Calculated properties

Calculations on near-interface oxygen vacancy in a-SiO2/a-InGaZnO4, structural model 2 (5.4 Å into the amorphous SiO2 from interface 1, total charge +1, reaction: Si-H-Si → Si-Si + H on a nearby anion) with r2SCAN + transition-state theory with a kT/h prefactor (remark: one path at one site in one model; the products have a lower arrangement; not checked against measurements) yield a log10 of the ZPE-corrected reverse rate constant in s⁻¹ at 125 °C of -5.8 and a log10 of the ZPE-corrected reverse rate constant in s⁻¹ at 400 °C of 2.1.
With r2SCAN-D4//ωB97X-D3(BJ), we obtain for the gas-phase reaction e + MoF4Cl → MoF4 + Cl⁺ + 2e (remark: not checked against measurements) a thermodynamic threshold (T = 0 K) of 16.03 eV.